Simulation summary

| crystal | system | functional | remark | result |
|---|---|---|---|---|
| InGaZnO₄ (amorphous, low density, 4.75 g/cm³) | O atom (of a hydroxyl; neighbours In at 2.13 Å (which has 5 O), In at 2.14 Å (6 O); H at 0.965 Å; 0.96 Å from the defect) at interstitial H (charge +1; as a hydroxyl; nearest metals In at 2.6 Å, In at 2.7 Å, Zn at 3.0 Å, Zn at 3.6 Å and Zn at 3.8 Å) | HSE06 on r²SCAN geometries | such values missed their lab check; a learned potential made the glass | ¹⁷O NMR quadrupolar coupling parameter C_Q -6.86 MHz; EFG tensor asymmetry 0.87 |
| SiMe3Cl adsorbed on amorphous SiO2 with 4.1 Si-CH3 per nm² | coverage 0.69 per nm², intact | RPA+rSE@PBEsol//r²SCAN+rVV10 | not checked against measurements; one small patch, and a learned potential made the glass | E_slab+ads − E_slab − E_ads,free -0.42 eV |